First-principles data

Calculations on Au2BaSi (R3m) with vdW-DF2 yield a density of states within about 0.2 eV of the Fermi energy of 0.554 states/eV per atom and an average vF of 4.972 10⁵ m/s.